Relaxed structures from a DFT study of the aqueous equilibrium [VO2(H3PO4)(H2O)3]⁺ + H3PO4 ⇌ [VO(H2PO4)(H3PO4)(OH)(H2O)2]⁺ + H2O; ligand, in any protonation state: phosphate

They can include metastable forms and fragments. Learned potentials proposed many of the starting structures.

A dissolved species (10 H, 12 O, 2 P and 1 V atoms, charge +1, singlet), relaxed in B3LYP-D4 in a continuum of water:
25
pbc="F F F"
V 0.336 -0.13 -1.592
O 0.358 1.394 -0.414
P 0.19 1.996 0.973
O 0.697 3.483 0.806
O -1.173 1.924 1.575
O 1.268 1.219 1.857
O -1.412 -0.572 -0.979
P -2.21 -1.096 0.208
O -3.493 -1.863 -0.233
O -2.788 0.051 1.056
O -1.331 -2.068 1.043
O 1.049 -1.229 0.517
O 0.812 -1.76 -2.088
O -0.026 0.549 -2.943
O 2.367 0.326 -1.643
H 0.486 4.086 1.541
H 1.178 1.326 2.821
H -3.359 -2.702 -0.712
H -2.136 0.826 1.29
H -0.338 -1.865 0.954
H 1.369 -0.582 1.178
H 1.764 -1.872 0.378
H 0.779 -1.964 -3.041
H 2.968 -0.437 -1.591
H 2.648 0.959 -0.96

A dissolved species (10 H, 12 O, 2 P and 1 V atoms, charge +1, singlet), relaxed in B3LYP-D4 in a continuum of water:
25
pbc="F F F"
V 0.62 -1.404 -0.615
O -0.588 -0.103 -1.487
P -1.868 0.645 -1.318
O -2.642 0.627 -2.672
O -1.496 2.139 -0.968
O -2.786 0.076 -0.206
O 0.864 0.133 0.883
P 1.636 1.412 0.803
O 0.743 2.674 0.584
O 2.728 1.338 -0.321
O 2.366 1.836 2.122
O 1.577 -2.438 0.899
O 0.085 -2.756 -1.283
O 1.962 -0.994 -1.42
O -1.201 -1.621 0.931
H -3.546 0.994 -2.692
H -2.232 2.771 -0.852
H -2.309 -0.615 0.366
H -0.05 2.542 0.007
H 2.627 0.514 -0.877
H 3.105 1.265 2.403
H 1.123 -3.238 1.214
H 1.755 -1.887 1.681
H -1.527 -2.536 0.981
H -0.946 -1.374 1.836

A dissolved species (10 H, 12 O, 2 P and 1 V atoms, charge +1, singlet), relaxed in B3LYP-D4 in a continuum of water:
25
pbc="F F F"
V 0.342 -0.03 -1.67
O 0.388 1.418 -0.43
P 0.175 1.996 0.963
O 0.702 3.48 0.844
O -1.209 1.926 1.514
O 1.216 1.188 1.862
O -1.401 -0.485 -1.061
P -2.218 -1.07 0.084
O -3.494 -1.812 -0.414
O -2.807 0.038 0.977
O -1.356 -2.084 0.884
O 1.051 -1.27 0.52
O 0.742 -1.627 -2.309
O 0 0.721 -2.99
O 2.38 0.337 -1.646
H 0.448 4.078 1.57
H 1.12 1.299 2.826
H -3.352 -2.635 -0.918
H -2.167 0.817 1.219
H -0.357 -1.879 0.841
H 1.304 -0.593 1.18
H 1.791 -1.897 0.473
H 1.04 -2.329 -1.701
H 2.963 -0.436 -1.735
H 2.697 0.851 -0.882

A dissolved species with 12 outer waters (34 H, 24 O, 2 P and 1 V atoms, charge +1, singlet), relaxed in B3LYP-D4 in a continuum of water:
61
pbc="F F F"
V -0.263 0.494 -0.903
O -0.01 1.731 0.571
P -0.366 2.041 2.03
O 0.213 3.441 2.404
O -1.842 2.05 2.321
O 0.384 0.935 2.878
O -2.066 0.234 -0.277
P -2.896 -0.693 0.608
O -4.242 -1.081 -0.009
O -3.21 0.032 1.943
O -2.107 -2.016 0.884
O 0.295 -1.099 0.996
O -0.204 -1.059 -1.724
O -0.538 1.498 -2.07
O 1.764 0.538 -1.007
H 1.185 3.525 2.726
H -0.006 0.71 3.821
H -4.255 -1.596 -0.963
H -2.63 0.915 2.12
H -1.114 -1.844 0.995
H 0.436 -0.559 1.802
H 1.166 -1.499 0.771
H -0.379 -1.04 -2.728
H 2.193 -0.331 -0.761
H 2.257 1.261 -0.486
O 3.173 1.1 2.758
H 2.24 0.822 2.869
H 3.727 0.409 3.15
O 3.207 2.248 0.273
H 2.776 3.103 0.431
H 3.288 1.835 1.165
O -0.593 0.335 5.119
H 0.035 -0.161 5.667
H -1.338 -0.296 4.919
O -0.715 -1.006 -4.258
H -0.495 -1.838 -4.704
H -0.192 -0.287 -4.722
O 0.649 0.993 -5.343
H 1.022 0.811 -6.219
H 1.43 1.111 -4.743
O -4.326 -2.205 -2.195
H -3.952 -1.568 -2.876
H -3.754 -2.988 -2.215
O 1.142 -3.5 -1.64
H 0.701 -4.17 -1.094
H 0.534 -2.728 -1.637
O 2.616 3.724 3.249
H 2.991 2.812 3.24
H 2.609 3.997 4.179
O 2.66 -1.82 -0.168
H 3.557 -2.047 0.117
H 2.315 -2.572 -0.712
O -2.664 -1.251 4.422
H -2.911 -0.895 3.543
H -2.398 -2.168 4.252
O -3.365 -0.422 -3.899
H -2.421 -0.627 -4.109
H -3.822 -0.411 -4.754
O 2.68 1.308 -3.563
H 3.468 0.776 -3.755
H 2.361 0.985 -2.693

A dissolved species with 12 outer waters (34 H, 24 O, 2 P and 1 V atoms, charge +1, singlet), relaxed in B3LYP-D4 in a continuum of water:
61
pbc="F F F"
V -0.694 -0.567 -0.807
O -1.045 0.734 0.558
P -1.499 1.019 2.001
O -1.313 2.551 2.257
O -2.902 0.622 2.324
O -0.51 0.228 2.959
O -2.579 -0.943 -0.797
P -3.635 -1.774 -0.074
O -4.727 -2.296 -1.014
O -4.381 -0.908 0.974
O -2.955 -3.006 0.609
O -0.651 -2.119 1.29
O -0.256 -2.143 -1.416
O -0.61 0.36 -2.076
O 1.229 -0.393 -0.189
H -0.387 2.946 2.045
H 0.457 0.425 2.737
H -4.418 -2.779 -1.923
H -3.776 -0.276 1.534
H -2.027 -2.793 0.968
H -0.582 -1.59 2.106
H 0.227 -2.555 1.172
H -0.031 -2.215 -2.403
H 1.608 -1.289 0.047
H 1.419 0.184 0.611
O 1.461 0.202 -4.169
H 2.374 0.243 -3.844
H 0.921 0.548 -3.436
O -4.034 -3.348 -3.142
H -3.52 -4.155 -2.982
H -3.402 -2.697 -3.568
O 4.266 0.181 3.013
H 4.451 0.467 3.922
H 5.037 0.471 2.498
O 1.822 0.922 2.022
H 1.716 1.904 1.949
H 2.717 0.727 2.389
O 0.241 -2.204 -3.971
H 0.8 -1.403 -4.147
H 0.704 -2.967 -4.35
O -2.438 -1.492 -4.202
H -2.454 -0.776 -3.547
H -1.499 -1.788 -4.208
O 0.978 4.148 -0.89
H 1.664 3.687 -1.395
H 0.121 3.799 -1.243
O 1.775 5.531 3.343
H 2.517 6.056 3.004
H 1.063 6.176 3.479
O 3.735 -2.543 2.716
H 3.392 -2.864 3.564
H 3.94 -1.592 2.865
O 1.015 3.473 1.713
H 1.297 4.244 2.264
H 1.043 3.756 0.759
O -1.433 3.156 -1.741
H -1.276 2.208 -1.899
H -1.723 3.505 -2.598
O 1.942 -2.776 0.729
H 2.613 -2.726 1.464
H 2.214 -3.502 0.149
